First-principles data

At the r2SCAN+rVV10 level, a F substitutional on Te (F$_{Te}$) in BiSbTe$_3$ (space group P2/m) (ordered-alloy host, Wyckoff position 1e, coordinated by 2 Sb and 4 Bi (mean bond length 3.23 Å)) shows a F–Bi nearest-neighbour bond length for charge +1 of 2.43 Å, an off-center displacement of F (charge state +1) of 1.09 Å, a F–Sb nearest-neighbour bond length for charge -1 of 2.48 Å and an off-center displacement of F (charge state -1) of 1.33 Å.